LDA+SOC gives CdPt5P (P4/mmm, no. 123) (fixed MgPt5P cell) a calculated E_g of 0.00 eV.
HISS predicts that Ga3Al2N4P (Cm) has an atomic volume of 12.2 Å^3/atom.